Calculated properties

## amorphous Ni60Nb40 with one Nb atom replaced by Na, site-averaged
RPBE on r2SCAN geometries results
remark: the same calculation in r2SCAN missed its lab check; a learned potential made the glass; only 1 site gave a value; sites were chosen for an easy hop of the host's atom
E_a(vacancy hop) − E_a(Nb self-hop), from barrier difference minus vacancy binding: -0.56 eV